Computed values

Mn2Ru3Sn (space group P-3m1)
functional: r2SCAN
energy of formation: -0.2 eV/atom

SrSnC (space group Immm)
functional: r2SCAN
energy of formation: -0.5 eV/atom